Calculated properties

Ta₂NbRu (#225); PBEsol; density of states within about 0.2 eV of the Fermi level: 0.612 states/eV per atom; mean Fermi velocity: 5.083 10⁵ m/s